formula & case & method & remark & result \\
\hline
amorphous InGaZnO4 with 6.9 OH groups/nm² & C atom (in C10H14InO4; bonded to O and 2 C; one of 4 alike) of the adsorbed product of the step O-H* + In(acac)3 → O-In(acac)2* + Hacac, adsorption density 0.86 nm⁻² & HSE06 ΔSCF on r²SCAN+rVV10 geometries & its lab check passed, but had no case like this; one small patch, and a learned potential made the glass; the surface is metastable, as it has a lower form; the product may have lower forms; less sure, as electrons probably drifted into a level that the hole pulls down & C 1s BE (vs. E_vac of the adsorbate-free surface, one-point calibration to experiment) 292.27 eV \\
free-standing rutile (P42/mnm) SnO2(100) slab with 2 cation layers & unpassivated & r²SCAN+rVV10 & not checked against measurements & size of the in-plane polar shift between the cation and anion sublattices in the middle of the film 0.276 Å; magnitude of the relative cation–anion displacement along the surface normal in the middle of the slab 0.000 Å \\